First-principles data

- tetragonal In3Ge (space group I4/mmm): PET-OMat-S (machine-learned potential) (remark: doubtful: it relaxed to a cell whose proportions differ from the given one's by over 8%) elastic constant C44 22.29 GPa, Poisson's ratio (Voigt–Reuss–Hill average) 0.362, polycrystalline P-wave velocity 3.108 km/s, transverse sound velocity v_t of the polycrystalline aggregate 1.444 km/s, elastic-constant Debye temperature T_D 164.4 K
- hexagonal PdPtZr2Si2 (space group P-6m2): DFT (r2SCAN) (remark: doubtful: it relaxed to a cell whose proportions differ from the given one's by over 8%) bulk elastic modulus 156 GPa
- Sc2AlF9 (space group P-3m1), -2.4% biaxial strain in the (0001) plane, other dimensions held: hybrid DFT (HSE06) calculated smallest valence-to-conduction band gap at the same k-point 9.294 eV, elastic strain energy 14.28 meV atom⁻¹, avg. in-plane stress (+ = tension) -6.158 GPa
- rhombohedral Sc2OS (space group R-3m): LDA (VWN) calculated energy gap 0.00 eV